| Compound | System | Method | Remark | Result |
|---|---|---|---|---|
| 4H-SiC | B-Sc pair (B_Si–Sc_Si), 4H polytype, charge 0, on the Si site with 4 C at 1.88 to 1.89 Å | r2SCAN meta-GGA | - | net atomic charge from Bader analysis for one Si atom 4.0 Å from the center of the defect 2.73 e; net atomic charge from Bader analysis for one Si atom 4.4 Å from the center of the defect 2.56 e; net atomic charge from Bader analysis for one C atom 6.1 Å from the center of the defect -2.68 e |
| bare β-Si3N4(0001) | surface Si atom (bonded to 3 N, and to N of the adsorbate; 0.2 Å below the adsorbate-free surface's top heavy atom; one of 2 alike) beside reacted Ta(NMe2)5 (split into C8H23N4Ta (on N and Si), H (on N) and C2H6N (on Si)), coverage 0.67 per nm² | r2SCAN on r2SCAN+rVV10 geometries | the surface is metastable, as it has a lower form; other products may be lower | Bader effective charge of silicon in the ground state 3.04 e; Bader charge of Si with the core hole (hole charge included) 2.91 e; spread of initial-state Si 2p3/2 binding-energy shifts over like sites (maximum minus minimum) 0.24 eV |
| hydroxylated hexagonal La2O3(0001), with 10.0 OH per nm² | Si atom (in H2ISi; bonded to 2 H and I, and to O of the surface) of reacted SiH2I2 (split into H2ISi (on O) and I (on La)), coverage 0.83 per nm² | r2SCAN on r2SCAN+rVV10 geometries | one of several forms of this termination; the surface is metastable, as it has a lower form; other products may be lower; a little less sure, as it converged slowly | Bader charge of Si with the core hole (hole charge included) 1.91 e; ΔN_Bader of the adsorbate (core-hole state minus ground state, overestimates charge transfer) 0.31 |
| bare Si(111), with adatoms and rest atoms (2×2) | surface Si atom (bonded to 3 Si, and to Cl of the adsorbate; 1.2 Å below the adsorbate-free surface's top heavy atom) beside reacted MoO2Cl2 (split into ClMoO2 (on Si) and Cl (on Si)), coverage 0.65 per nm² | r2SCAN on r2SCAN+rVV10 geometries | the real surface's full reconstruction is left out; other products may be lower | Bader effective charge of silicon in the ground state 0.52 e |